First-principles data

When tetragonal (P42/nmc) ZrO2 with Dy on 18.8% of the cation sites and compensating vacancies on 4.69% of the O sites (stress-free, one quasi-random Zr26Dy6O61 cell) is calculated with r2SCAN meta-GGA (remark: the same calculation in r2SCAN+rVV10 missed its lab check; the tetragonal cell is distorted, and is tetragonal only on average; nearer to cubic than to tetragonal), the average low-frequency dielectric constant at constant strain is 33.7, the smallest principal static relative permittivity, strain-clamped is 30.2, the intermediate principal component of the static permittivity tensor (clamped) is 34.0 and the largest principal static εr at constant strain is 37.0.